Calculated properties

Calculations on the (10-10) surface of Sc2CoAl3 (P63/mmc) (9.1 Å film) with MACE-MPA-0 (machine-learned potential) yield a surface energy of 1.49 J/m2. Calculations on the (110) surface plane of TaW$_{2}$Mo$_{4}$ (I4mm) (11.1 Å thick film) with vdW-DF2 (remark: doubtful: it includes the strain energy of another functional's geometry) yield a surface energy of 2.48 J/m2. Calculations on the (110) surface plane of Mg$_{3}$Y$_{2}$ (P4/mmm) (10.5 Å thick film) with DFT (PBEsol) yield a surface energy of 0.97 J/m2. Calculations on the (110) surface plane of V$_{3}$Mo (Cmcm) (14.6 Å thick film) with SevenNet-l3i5 (machine-learned potential) yield a surface energy of 3.01 J/m2. Calculations on the (100) surface of InAlPAs (Pmn21) (8.2 Å film) with PET-OMat-S (machine-learned potential) yield a surface energy of 0.64 J/m2. Calculations on the (010) surface plane of Y$_{6}$CuSe$_{3}$S$_{2}$ (C2/m) (11.9 Å thick film) with HISS (remark: doubtful: it includes the strain energy of another functional's geometry) yield a surface energy of 0.98 J/m2. Calculations on the (110) surface plane of CoNi$_{3}$Cu$_{2}$ (P4mm) (3.5 Å thick film) with DFT (PBEsol) yield a surface energy of 2.40 J/m2. Calculations on the (10$\bar{1}$0) surface plane of FeCoNi$_{2}$ (P$\bar{3}$m1) (8.5 Å thick film) with DFT (PBEsol) yield a surface energy of 2.51 J/m2. With DFT (PBEsol), we obtain for the (001) surface plane of Rb$_{2}$CaBr$_{4}$ (C2/m) (8.1 Å thick film) a surface energy of 0.16 J/m2. With optB88-vdW, we obtain for the (101) surface plane of MoPt$_{3}$Cu$_{2}$ (P4/mmm) (8.0 Å thick film) (remark: doubtful: it includes the strain energy of another functional's geometry) a surface energy of 2.30 J/m2. Calculations on the (311) surface plane of Mn$_{3}$Pt (Pm$\bar{3}$m) (5.4 Å thick film) with MACE-MPA-0 (machine-learned potential) yield a surface energy of 2.01 J/m2. Calculations on the (100) surface plane of Cs$_{2}$PbCl$_{2}$Br$_{2}$ (I4/mmm) (8.4 Å thick film) with HSE06 hybrid DFT yield a surface energy of 0.12 J/m2.